Computed values

free-standing TiO$_{2}$ in the rutile structure (P42/mnm, (110) slab, thickness = 2 cation layers), bare by one-shot HSE06 on r²SCAN+rVV10 orbitals and geometries (remark: not checked against measurements; these methods wrongly put other TiO2 phases below rutile) → formation energy from the bulk rutile polymorph (P42/mnm) 220.1 meV per cation